Computed values

Re/Ta(110) (single adatom), unreacted with the surface / r²SCAN+rVV10 (remark: this method missed its lab check) / binding energy against the free atom (positive if bound): 7.00 eV
individual tungsten atom on otherwise adsorbate-free germanium (100) with rows of buckled dimers forming a p(2×2) structure, including any reaction with the surface / r²SCAN+rVV10 (remark: this method missed its lab check; may include a change of the surface itself; an atom lies within the surface; it reacts with the surface, and a lower structure may well be missing) / binding energy against the free atom (positive if bound): 6.39 eV
adsorbed Ag monomer on ML 1T-SnS$_{2}$, unreacted with the surface / rev-vdW-DF2 (remark: the same calculation in r2SCAN+rVV10 missed its lab check) / binding energy against the free atom (positive if bound): 1.71 eV
single Nb adatom on uncoated RuAl(110), unreacted with the surface / RPBE (remark: the same calculation in r2SCAN+rVV10 missed its lab check) / binding energy against the free atom (positive if bound): 5.87 eV
individual antimony atom on otherwise adsorbate-free silicon (100) with rows of buckled dimers forming a p(2×2) structure, unreacted with the surface / rev-vdW-DF2 (remark: the same calculation in r2SCAN+rVV10 missed its lab check; the intact adatom is only metastable) / binding energy against the free atom (positive if bound): 2.96 eV
a single Mg adatom on TiN(111), with a full layer of O in the places of the next N, unreacted with the surface / r²SCAN+rVV10 (remark: this method missed its lab check; an idealized termination) / binding energy against the free atom (positive if bound): 2.77 eV
single Pd adatom on uncoated GaAs(110), unreacted with the surface / rev-vdW-DF2 (remark: the same calculation in r2SCAN+rVV10 missed its lab check) / binding energy against the free atom (positive if bound): 3.58 eV
one niobium atom adsorbed on the bare (001) face of β-phase Mo$_{2}$N, unreacted with the surface / r²SCAN+rVV10 (remark: this method missed its lab check; the slab's magnetism may be an artefact) / binding energy against the free atom (positive if bound): 5.09 eV